Simulation summary

DFT (r2SCAN) run on Pt2Si (space group I4/mmm) finished: mass density = 14.94 g cm⁻³, energy above the convex hull of competing phases = -75 meV per atom, D(E_F) = 0.24 per eV per atom; vs experiment: density = 16.268 g/cm³ (X-ray)
strained cells' stresses (r2SCAN+rVV10) run on ordered ZnSe0.75S0.25 (space group No. 160) finished: longitudinal modulus M passed to AMSET = 112 GPa